{"compound": "CdSn3O7", "space_group": "P-1", "method": "HSE06 hybrid DFT", "computed E_gap [eV]": 2.49}
{"compound": "Cs12Ag5CuGeTa5Te5S19", "space_group": "P1", "method": "HSE06 hybrid DFT", "computed E_gap [eV]": 1.20}
{"compound": "CdAl12Sn5O24", "space_group": "Pm", "method": "r2SCANh", "net magnetic moment μ [μB/atom]": 0.00}
{"compound": "Ba2Fe2OSe2F2", "space_group": "I4/mmm", "method": "r2SCAN meta-GGA", "saturation magnetic polarisation Js [T]": 0.00, "magnetic energy difference ΔE = E_other − EFM (lowest-energy other order) [meV per magnetic atom]": -51}
{"compound": "Na2TeO3", "space_group": "P21/c", "method": "r2SCAN+rVV10", "stabilisation energy of the self-trapped hole relative to the delocalised hole [eV]": 0.26, "self-trapped hole level depth [eV]": 1.24}
{"compound": "Sr6Mg13Sb13", "space_group": "P-3", "method": "r2SCAN meta-GGA", "net magnetic moment μ [μB/atom]": 0.00}
{"compound": "Hg2(S2)(SO4)", "space_group": "P21/m", "method": "r2SCAN+rVV10", "net magnetic moment μ [μB/atom]": 0.00}
{"compound": "La2Os", "space_group": "Pnma", "method": "r2SCAN meta-GGA", "enthalpy of formation [eV/atom]": -0.19}